First-principles data

[PBEsol ΔSCF on r2SCAN+rVV10 geometries] α-SiO2(0001) (quartz) with 9.7 geminal Si–OH groups per nm², C atom (in C11H25HfN3; bonded to 3 H and N; 3.0 Å above the adsorbate-free surface's top heavy atom; one of 5 alike) of reacted HfCp(NMe2)3 (turned into C11H25HfN3 (with H2 from the slab, on O)), areal coverage of 0.70 per square nanometer (remark: its lab check passed, but had no case like this; other products may be lower): C 1s core-level binding energy (CLBE, from the surface's pre-adsorption vacuum level, aligned to one measured peak) = 291.74 eV